At the binary-encounter-Bethe (BEB) theory on G0W0 levels//ωB97X-D3(BJ) level, gaseous NH3 (name: ammonia) (remark: not checked against measurements) shows an electron-impact ionization rate coefficient (Maxwellian electrons, kT = 2 eV) of 5.8e-17 m³/s, an electron-impact ionization rate coefficient (Maxwellian electrons, kT = 3 eV) of 5.1e-16 m³/s, an electron-impact ionization rate coefficient (Maxwellian electrons, kT = 5 eV) of 3.6e-15 m³/s and an electron-impact ionization rate coefficient (Maxwellian electrons, kT = 10 eV) of 2e-14 m³/s.
According to RPBE//r2SCAN+rVV10, the reaction O-H* + WF6 → O-WF5* + HF (first ligand exchange) on hydroxylated bixbyite Y2O3(111), with 3.1 bridging OH per nm² (1.94 nm² cell) (remark: r2SCAN+rVV10 missed its lab check on barriers; a higher saddle may lie on the way; other bonds change too) has a transition-state energy (relative to the separated reactants) of 0.17 eV and a reverse barrier (from the adsorbed products) of 1.67 eV.
According to RPBE//r2SCAN+rVV10, the ligand transfer F* + HBr → Br* + HF, which hands Br to a top In atom (originally bonded to 6 F) on (01-12) surface of InF3 (1.17 nm² cell) (remark: not checked against measurements) has an energy of the most strongly bound state found (relative to the separated reactants) of -1.08 eV and a reaction energy (from the most strongly bound state found to the separated products) of 0.71 eV.
According to ωB97M-V//ωB97X-D3(BJ), the pre-reaction complex of the gas-phase insertion Nb(CH3)3Cl2 + SiCl2 → Nb(SiCl3)(CH3)3Cl (singlet) (remark: not checked against measurements) has an enthalpy at 298 K relative to the separated reactants of -29.3 kJ/mol.
At the r²SCAN level, an O atom (bonded to 2 In and 1 Ga; 3.30 Å from the defect) at an O vacancy holding two H (charge 0; as two H on metals; the missing O was bonded to 1 In, 1 Ga and 1 Zn; nearest metals Ga at 1.8 Å, Zn at 1.9 Å, In at 2.2 Å, Ga at 3.2 Å and Ga at 3.5 Å) in amorphous InGaZnO_x (In/Ga/Zn molar ratio 3/2/1) (remark: such values missed their lab check; a learned potential made the glass; the sign means little, as η is near 1) shows a quadrupole coupling C_Q of ¹⁷O of -4.18 MHz and a field-gradient asymmetry η of 0.90.
According to PBE0-D3(BJ)/SMD//B3LYP-D4, Si–O bond breaking by OH⁻ in aqueous solution for Si(CF3)(OH)2–OSiH3, a cluster model of a low-k dielectric film or silane monolayer (3 further explicit waters, etchant at 1 mol/L, associative path) (remark: this method missed its lab check) has a Gibbs energy barrier at 25 °C (largest rise from the reactants or any minimum reached first) of 52.4 kJ/mol and a log10 of the Eyring rate per bond in s⁻¹ (25 °C, 1 mol/L of etchant) of 3.6.
According to LAK on r2SCAN geometries, a Zn atom (bonded to 4 O; 3.96 Å from the defect) at an O vacancy holding two H (charge 0; as two H on metals; the missing O was bonded to 2 Ga and 1 Zn; nearest metals Zn at 1.7 Å, Ga at 1.9 Å, Ga at 2.1 Å, Ga at 3.1 Å and Zn at 3.3 Å) in amorphous InGaZnO_x (In/Ga/Zn molar ratio 1/2/1) (remark: such values missed their lab check; a learned potential made the glass) has a quadrupole coupling C_Q of ⁶⁷Zn of 32.6 MHz.
At the rev-vdW-DF2 level, BH3 adsorbed on Ir(211) precovered with 1.6 acac per nm² (1.82 nm² cell, acac: acetylacetonate) (remark: this method missed its lab check on clean surfaces; a bond is so stretched that an adsorbate may be little more than its pieces; an adsorbed state may be short-lived; the layer has a lower arrangement that the search missed; the search may have missed a lower arrangement of the layer; the clean surface was searched harder than the layer; the clean surface's cell may differ in width) shows a change in adsorption energy from the clean surface (positive if weaker) of 0.45 eV.
At the CCSD(T)//ωB97X-D3(BJ) level, the gas-phase oxidative addition of Cl2 to RhH(CO)3 to form RhHCl2(CO)3 (remark: the same calculation in ωB97M-V missed its lab check on activation energies; spin-contaminated; its basis overbinds saddles with such heavy atoms, so the barrier is probably too low) shows an activation enthalpy at 298 K (from separated reactants, singlet path) of 78.9 kJ/mol.
According to RPBE, diffusion of the pair of substitutional Cu and a vacancy on Ta sites in bulk WC-type TaN (remark: not checked against measurements; not relaxed in its magnetic state) has a migration barrier of 2.89 eV.
According to harmonic transition-state theory on r2SCAN+rVV10//rev-vdW-DF2, the reaction NiI* → Ni* + I* on Ni/Si-terminated NiSi(010) (axes b < a < c) (remark: the same calculation in rev-vdW-DF2 missed its lab check on barriers) has a log10 of the forward rate constant in s⁻¹ (200 °C) of 9.4, a log10 of the forward rate constant in s⁻¹ (300 °C) of 9.9, a log10 of the forward rate constant in s⁻¹ (400 °C) of 10.3 and a log10 of the backward rate constant in s⁻¹ (300 °C, per site at unit coverages) of 11.0.
According to harmonic transition-state theory on RPBE//rev-vdW-DF2, the reaction Si2H6* → 2 SiH3* on Si-terminated tetragonal MoSi2(112) precovered with 4.0 N(CH3)2 per nm² (1.24 nm² cell) (remark: the barrier may be too high, as the path starts above the reactants' lowest state; the reactant is unbound in this method, so this means little) has a log10 of the forward rate constant in s⁻¹ (200 °C) of -15.9, a log10 of the forward rate constant in s⁻¹ (300 °C) of -11.3 and a log10 of the forward rate constant in s⁻¹ (400 °C) of -8.0.